{"compound": "huntite-type erbium iron borate", "space_group": "R32, #155", "method": "GGA-PBE", "heat of formation [eV atom⁻¹]": -2.1}
{"compound": "cubic Rb2CaCdBr6 (rubidium calcium cadmium bromide)", "space_group": "Fm-3m, #225", "method": "r2SCAN+rVV10", "heat of formation [eV atom⁻¹]": -1.8}
{"compound": "GdSi2", "space_group": "P6/mmm", "method": "GGA-PBE", "heat of formation [eV atom⁻¹]": -0.6}
{"compound": "cubic Sc-Ag-Sn compound ScAgSn", "space_group": "F-43m, #216", "method": "r²SCAN", "heat of formation [eV atom⁻¹]": -0.5}